At the DFT-PBEsol level, Al2InN3 (space group #186) shows a calculated width of the largest electronic gap close to E_F of 1.262 eV and a calculated E_gap (HOMO-LUMO) of 1.262 eV.
At the revPBE level, the (100) surface plane of rutile TiO2 (space group #136) (d_slab = 6.9 Å) shows a CBM depth below vacuum of 5.55 eV. In the lab, TiO2 (rutile, P42/mnm) shows an electron affinity of 4 eV (single crystal, derived from Au barrier height, assuming effective mass 9 m0, Au Schottky barrier).
According to DFT-PBEsol, Al3GaAs4 (space group #1) has a calculated width of the largest electronic gap close to E_F of 1.315 eV and a calculated E_gap (HOMO-LUMO) of 1.315 eV. Measurements on Ga0.25Al0.75As (alloy, F-43m) find a band gap of 2.0 eV (300 K, indirect, Schottky barrier photoresponse).
At the DFT-PBEsol level, a Cu-on-Zn substitution (site 1 of 4) in Zn2MgO3 (space group #156) (substituted fraction x = 1/12) shows a lattice parameter a of 3.256 angstrom, a c-axis lattice parameter of 15.47 angstrom, a mean dopant–neighbour distance over the 4 closest atoms of 1.979 angstrom and a ΔV/V (per-atom volumes) of -0.195 %.
At the MACE-MPA-0 (machine-learned potential) level, the neutral Hf vacancy in ZrHfO4 (space group #115) (24 atoms per supercell, pure elements as reference) shows a formation energy E_f of 15.88 eV.
At the BLYP level, a Ba-on-K substitution in KCsH2F4 (space group #97) (substituted fraction x = 1/4) (remark: doubtful: it includes the strain energy of another functional's geometry) shows an energy of substitution of 0.42 eV.
According to DFT-PBEsol, As substituting for Se in Tl3VSe4 (space group I-43m) (1 in 16) has a total magnetization of the cell of 1.002 μ_B and a largest single-site spin moment (m_max) of 0.170 μ_B.
According to DFT-PBEsol, ZrTiHf2O8 (space group #111) has a volume of 10.7 Å3/atom.